Calculated properties

1. tetragonal BaTiO<sub>3</sub> (100)/SrTiO<sub>3</sub> (100) junction: r²SCAN+rVV10 W<sub>sep</sub> 2.75 J/m^2, shortest interatomic distance across the interface 2.02 Å
2. La<sub>2</sub>Sn<sub>2</sub>O<sub>7</sub> (100) grown on K<sub>2</sub>S<sub>3</sub> (010): r²SCAN+rVV10 with HSE06 band edges valence-band edge of La<sub>2</sub>Sn<sub>2</sub>O<sub>7</sub> above that of K<sub>2</sub>S<sub>3</sub> 0.0226 eV, conduction-band edge of La<sub>2</sub>Sn<sub>2</sub>O<sub>7</sub> above that of K<sub>2</sub>S<sub>3</sub> 2.10 eV
3. Ta3CoB5 (space group R32): r2SCAN mass density 12.30 g/cm^3, energy relative to the most stable decomposition products 70 meV atom⁻¹, atomisation energy per atom 7.27 eV/atom, total DOS at the Fermi energy 0.24 per eV per atom
4. LiCl (100) grown on MnF<sub>2</sub> (100), fit 2: r²SCAN+rVV10 with HSE06 band edges valence-band edge of LiCl above that of MnF<sub>2</sub> -0.957 eV, conduction-band edge of LiCl above that of MnF<sub>2</sub> 2.12 eV
5. BeZn2P2 (space group P1): r2SCAN minimal coincident interface area (MCIA) with Si(001) at 2% tolerance 59 Å², lattice mismatch strain with Si(001) at the best simple match 1.1 %
6. Fe on amorphous HfO2: r²SCAN with HSE06 band edges (remark: a learned potential made the glass; doubtful) Schottky barrier Φ<sub>p</sub> 3.72 eV
7. SnF<sub>4</sub> (001) grown on MoSe<sub>2</sub> (0001), fit 2: r²SCAN+rVV10 with HSE06 band edges valence-band edge of SnF<sub>4</sub> above that of MoSe<sub>2</sub> -5.12 eV, conduction-band edge of SnF<sub>4</sub> above that of MoSe<sub>2</sub> -0.975 eV
8. Tl<sub>2</sub>Ge<sub>2</sub>O<sub>7</sub> (space group Imma): r2SCAN heat of formation -1.32 eV/atom
9. hexagonal Co (0001)/Li<sub>2</sub>O (111) junction: r²SCAN+rVV10 shortest interatomic distance across the interface 2.62 Å, interface dipole 2.05 eV
10. amorphous Mg2Sc2O5 on GaN: dielectric-dependent PBE0 (remark: a learned potential made the glass) computed band-gap energy of the gate insulator 5.77 eV
11. β-W (110)/Cu (110) junction, fit 2: r²SCAN+rVV10 W<sub>sep</sub> 4.39 J/m^2, shortest interatomic distance across the interface 2.44 Å, contact potential difference Φ(W) − Φ(Cu) 0.179 eV
12. V on BeTe(110): r2SCAN interface energy per unit area 1.05 J/m^2
13. BeTe (001) contacted by Nb: r²SCAN with HSE06 band edges (remark: this method failed a lab check: a barrier's change between two contacts on one III–V crystal; this method failed a lab check: a barrier's change between two nitrides or other such compounds on Si or Ge) Schottky barrier Φ<sub>n</sub> 1.90 eV, Schottky barrier Φ<sub>p</sub> 0.505 eV
14. Fm-3m AgBr(100) on I4/mmm Ba2ZrO4(001): r²SCAN+rVV10 W<sub>sep</sub> 0.906 J/m^2, shortest interatomic distance across the interface 2.35 Å, interface dipole 3.01 eV
15. TaC (100)/hexagonal La (0001) junction: r²SCAN+rVV10 W<sub>sep</sub> 2.57 J/m^2, shortest interatomic distance across the interface 2.59 Å, contact potential difference Φ(TaC) − Φ(La) 0.322 eV
16. In<sub>3</sub>CdGeN<sub>5</sub> (space group P2<sub>1</sub>): HSE06 smallest vertical energy difference, up to 5 eV, between the electron band and the next band near the conduction band edge in HSE06 1.67 eV
17. HfZrSi (space group Fmmm): r2SCAN heat of formation -0.81 eV/atom
18. Cu (100)/GaF<sub>3</sub> (01-12) Schottky contact: r²SCAN+rVV10 with HSE06 band edges (remark: this method failed a lab check: a barrier's change between two metals on one substrate) Schottky barrier Φ<sub>n</sub> 0.424 eV, Schottky barrier Φ<sub>p</sub> 7.34 eV
19. I4/mmm Ba2ZrO4(001) on Pm-3m SrTiO3(100): r²SCAN+rVV10 with HSE06 band edges valence-band edge of Ba<sub>2</sub>ZrO<sub>4</sub> above that of SrTiO<sub>3</sub> -0.119 eV, conduction-band edge of Ba<sub>2</sub>ZrO<sub>4</sub> above that of SrTiO<sub>3</sub> 1.16 eV
20. single-layer MoS<sub>2</sub>/ZrN (100) interface: r²SCAN+rVV10 with HSE06 band edges (remark: this method failed a lab check: a barrier's change between two contacts, against spectra) Schottky barrier Φ<sub>n</sub> 0.224 eV, Schottky barrier Φ<sub>p</sub> 1.85 eV
21. Ta<sub>2</sub>Si (101)/Mg<sub>2</sub>Ge (111) Schottky contact: r²SCAN+rVV10 with HSE06 band edges (remark: this method failed a lab check: a barrier's change between two metals on one substrate) Schottky barrier Φ<sub>n</sub> 0.127 eV, Schottky barrier Φ<sub>p</sub> 0.294 eV
22. CuNaS (space group P6<sub>3</sub>/mmc): HSE06 computed energy gap 1.52 eV
23. Ag (111)/rhombohedral Ga<sub>2</sub>O<sub>3</sub> (0001) junction: r²SCAN+rVV10 (remark: this method failed a lab check: work of separation) W<sub>sep</sub> 1.14 J/m^2
24. R-3c LaAlO3(01-12) on I41/amd TiO2(112): r²SCAN+rVV10 shortest interatomic distance across the interface 1.81 Å
25. W (110) bonded to BaO (001): r²SCAN+rVV10 film–substrate separation 2.38 Å
26. tetragonal GeO<sub>2</sub> (100) grown on GeS (100): r²SCAN+rVV10 with HSE06 band edges valence-band edge of GeO<sub>2</sub> above that of GeS -3.66 eV, conduction-band edge of GeO<sub>2</sub> above that of GeS -1.60 eV
27. RuNi<sub>2</sub>Ta<sub>2</sub>Si (space group Cmcm): r2SCAN relative mass increase Δm/m<sub>0</sub> for the first Al uptake step 2.2 %
28. InAs/AlAs<sub>1−x</sub>Sb<sub>x</sub> (x = 0.625) interface, coherently strained to (001)-oriented AlSb: HSE06+SOC conduction-band edge of AlAs<sub>0.375</sub>Sb<sub>0.625</sub> above that of InAs 1.13 eV, valence-band edge of InAs above that of AlAs<sub>0.375</sub>Sb<sub>0.625</sub> -0.0598 eV, computed energy gap of InAs 0.175 eV, computed energy gap of AlAs<sub>0.375</sub>Sb<sub>0.625</sub> 1.25 eV
29. CaMnO<sub>3</sub> (001) grown on CaF<sub>2</sub> (110): r²SCAN+rVV10 with HSE06 band edges valence-band edge of CaMnO<sub>3</sub> above that of CaF<sub>2</sub> 2.63 eV, conduction-band edge of CaMnO<sub>3</sub> above that of CaF<sub>2</sub> -4.95 eV
30. single-layer GaS/Ca<sub>2</sub>N interface: r²SCAN+rVV10 with HSE06 band edges (remark: this method failed a lab check: a barrier's change between two contacts, against spectra) Schottky barrier Φ<sub>n</sub> 0.292 eV, Schottky barrier Φ<sub>p</sub> 2.98 eV
31. CaSO<sub>4</sub> (100)/tetragonal ZrO<sub>2</sub> (101) junction: r²SCAN+rVV10 W<sub>sep</sub> 1.06 J/m^2, shortest interatomic distance across the interface 2.18 Å, interface dipole 0.0698 eV
32. Ni<sub>2</sub>CoThY<sub>3</sub>CsC<sub>9</sub> (space group Pmn2<sub>1</sub>): r2SCAN (remark: the crystal is unstable) exothermicity of the reaction with Mg(s) 0.04 eV per Mg atom